DFT results

DFT (LDA) gives AlGa₂N₄Sc (R-3m) a conduction-band effective mass of 0.51 m0.

DFT-HSE06 predicts that BaTiAs2O8 (P-3) has a conduction-band effective mass of 2.31 m0.

HSE06+D3(BJ) predicts that S₂Se₄SnZr₂ (P3m1) has a conduction-band effective mass of 0.44 m0.

DFT (LDA) predicts that MgPb₇SSe₇ (P3m1) (remark: doubtful) has a conduction-band effective mass of 0.28 m0.

DFT-PBEsol gives Cs2CaCl2I2 (I4/mmm) a conduction-band effective mass of 0.46 m0.

DFT-PBEsol gives AlIn₂N₄Sc (Cmmm) a conduction-band effective mass of 0.16 m0.

r2SCAN-L gives BeS₂Zn (Pmn2₁) a conduction-band effective mass of 0.41 m0.

DFT (LDA) gives AsAuO₄ (I-4) a conduction-band effective mass of 1.56 m0.